First-principles data

crystal	symmetry	system	theory	remark	result
polar Pca2₁ HfO₂ containing Y on 6.25% of cation sites together with compensating O-site vacancies on 1.56% of O sites	-	εxx = εyy = +3% referred to the polar phase's (001) plane, this phase's own lowest-energy orientation, one SQS realization, Hf₃₀Y₂O₆₃	r²SCAN	not checked against measurements	shortest edge of the pseudocubic cell 4.974 Å; middle edge of the pseudocubic cell 5.197 Å; longest edge of the pseudocubic cell 5.419 Å
wurtzite GaN	P63mc	F on N's site next to Li on Ga's site, charge +1, spin 1/2, about Cs symmetry, nucleus: F with 1 Li at 2.07 Å and 3 Ga at 2.13 to 2.26 Å, part of the defect, 3.42 Å from the atom with the most spin	r2SCAN on HSE06 geometries	in a test radical the isotropic part was over 25% off the all-electron value	isotropic ¹⁹F hyperfine coupling a -3.72 MHz; axial ¹⁹F hyperfine coupling b (A∥ = a + 2b) 3.46 MHz